{"formula": "O diffusion along the Σ3 (111)[1-10] symmetric tilt grain boundary in bcc Ta", "xc": "RPBE", "remark": "the same calculation in r2SCAN missed its lab check", "energy change on segregation from the lowest-energy site in bulk Ta (negative if energetically favourable) [eV]": -0.56}